DFT results

r2SCAN meta-GGA predicts that an O atom (bonded to 2 Ga and 1 Zn; 3.69 Å from the defect) at interstitial H (charge -1; as H on metal; nearest metals Zn at 1.7 Å, Zn at 1.8 Å, Zn at 2.3 Å, Zn at 2.4 Å and Zn at 2.7 Å) in amorphous ternary oxide containing gallium and zinc in a mole ratio of 1 to 1 (remark: such values missed their lab check; a learned potential made the glass; usually not the lowest form at this charge; includes a lasting rearrangement of the glass) has a ¹⁷O quadrupolar coupling constant C_Q of 5.41 MHz and a quadrupolar asymmetry of 0.59.
HSE06 on r2SCAN geometries gives an O atom (bonded to 2 In and 2 Zn; to 2 In and 1 Zn without the defect; 2.56 Å from the defect) at an O vacancy holding one H (charge -1; as H on metal; the missing O was bonded to 2 In and 2 Zn; nearest metals Zn at 1.7 Å, Zn at 2.0 Å, In at 2.1 Å, In at 2.1 Å and In at 3.1 Å) in amorphous In-Ga-Zn-O (In:Ga:Zn = 1:1:2) (remark: such values missed their lab check; a learned potential made the glass; it may ionize in a larger cell; metals trap two of the electrons, and in HSE06 such forms are almost never as stable as charge +1) a ¹⁷O quadrupolar coupling constant C_Q of -2.03 MHz.
r2SCAN with semicore states gives an O atom (bonded to 1 In and 2 Ga at 1.84 to 2.12 Å) in amorphous In-Ga oxide (In:Ga = 3:1) (defect-free, quenched sample 8) (remark: such values missed their lab check; a learned potential made the glass) a ¹⁷O quadrupolar coupling constant C_Q of -5.61 MHz.
LAK on r2SCAN geometries gives an O atom (of a hydroxyl; neighbours Zn at 1.99 Å (which has 4 O), Zn at 1.99 Å (3 O), Zn at 2.25 Å (4 O); H at 0.993 Å; 0.99 Å from the defect) at an O vacancy holding two H (charge +2; as one H on metal and a hydroxyl; the missing O was bonded to 4 Zn; nearest metals Zn at 1.9 Å, Zn at 1.9 Å, Zn at 2.1 Å, Zn at 3.2 Å and Zn at 3.4 Å) in amorphous In-Zn oxide (In:Zn = 1:3) (remark: such values missed their lab check; a learned potential made the glass; the sign means little, as η is near 1) a ¹⁷O quadrupolar coupling constant C_Q of -4.76 MHz and a quadrupolar asymmetry of 0.81.
r2SCAN meta-GGA gives an O atom (bonded to 3 In and 1 Zn; 2.99 Å from the defect) at an O vacancy (charge +2; the missing O was bonded to 2 In and 2 Zn; nearest metals In at 2.1 Å, Zn at 2.4 Å, In at 2.5 Å, Zn at 2.7 Å and Zn at 2.9 Å) in amorphous In-Ga-Zn oxide (In:Ga:Zn = 5:1:3) (remark: such values missed their lab check; a learned potential made the glass; includes a lasting rearrangement of the glass) a ¹⁷O quadrupolar coupling constant C_Q of -1.85 MHz and a quadrupolar asymmetry of 0.51.
r2SCAN meta-GGA predicts that an O atom (bonded to 1 In and 2 Ga; 3.02 Å from the defect) at interstitial H (charge +1; as a hydroxyl; nearest metals Ga at 2.5 Å, In at 2.6 Å, In at 2.8 Å, In at 3.1 Å and In at 3.3 Å) in amorphous In-Ga-Zn-O (In:Ga:Zn = 3:2:1) (remark: such values missed their lab check; a learned potential made the glass) has a ¹⁷O quadrupolar coupling constant C_Q of 5.15 MHz and a quadrupolar asymmetry of 0.50.
LAK on r2SCAN geometries gives an O atom (bonded to 1 In and 2 Ga; 2.58 Å from the defect) at interstitial H (charge -1; as H on metal; nearest metals In at 1.7 Å, Ga at 2.6 Å, In at 2.8 Å, In at 3.0 Å and In at 3.4 Å) in amorphous ternary oxide containing indium and gallium in a mole ratio of 2 to 1 (remark: such values missed their lab check; a learned potential made the glass; usually not the lowest form at this charge; includes a lasting rearrangement of the glass) a ¹⁷O quadrupolar coupling constant C_Q of 5.36 MHz.
LAK on r2SCAN geometries gives an O atom (bonded to 2 Ga and 1 Zn; 3.27 Å from the defect) at an O vacancy (charge 0; the missing O was bonded to 2 Ga and 1 Zn; nearest metals Ga at 1.6 Å, Zn at 1.8 Å, Ga at 2.3 Å, Ga at 2.5 Å and Zn at 3.4 Å) in amorphous ternary oxide containing gallium and zinc in a mole ratio of 2 to 1 (remark: such values missed their lab check; a learned potential made the glass) a ¹⁷O quadrupolar coupling constant C_Q of 4.47 MHz.
LAK on r2SCAN geometries gives an O atom (bonded to 2 Ga; 3.11 Å from the defect) at an O vacancy (charge +2; the missing O was bonded to 2 Ga; nearest metals Ga at 2.7 Å, Ga at 2.7 Å, Ga at 2.9 Å, Ga at 2.9 Å and Ga at 3.4 Å) in amorphous ternary oxide containing indium and gallium in a mole ratio of 1 to 5 (remark: such values missed their lab check; a learned potential made the glass; includes a lasting rearrangement of the glass) a ¹⁷O quadrupolar coupling constant C_Q of -5.84 MHz.
HSE06 on r2SCAN geometries gives an O atom (neighbours Zn at 1.99 Å (which has 4 O), In at 2.09 Å (6 O), In at 2.18 Å (5 O), In at 2.41 Å (6 O); 2.6 Å from the defect) at interstitial H (charge -1; as H on metal; nearest metals In at 1.9 Å, In at 2.0 Å, In at 2.9 Å, In at 3.1 Å and In at 3.3 Å) in amorphous In-Zn oxide (In:Zn = 5:1) (remark: such values missed their lab check; a learned potential made the glass; usually not the lowest form at this charge; includes a lasting rearrangement of the glass) a ¹⁷O quadrupolar coupling constant C_Q of -4.53 MHz and a quadrupolar asymmetry of 0.66.
LAK on r2SCAN geometries predicts that an O atom (bonded to 2 Ga and 1 Zn at 1.81 to 2.05 Å) in amorphous In-Ga-Zn-O (In:Ga:Zn = 1:4:1) (defect-free, quenched sample 8) (remark: such values missed their lab check; a learned potential made the glass) has a ¹⁷O quadrupolar coupling constant C_Q of 4.70 MHz.
HSE06 on r2SCAN geometries gives an O atom (bonded to 3 In and 1 Zn; 3.18 Å from the defect) at an O vacancy holding one H (charge +1; as H on metal; the missing O was bonded to 2 In and 1 Ga; nearest metals Ga at 1.7 Å, In at 2.4 Å, In at 2.6 Å, In at 3.3 Å and In at 3.6 Å) in amorphous In-Ga-Zn-O (In:Ga:Zn = 4:1:1) (remark: such values missed their lab check; a learned potential made the glass; the sign means little, as η is near 1) a ¹⁷O quadrupolar coupling constant C_Q of -3.06 MHz.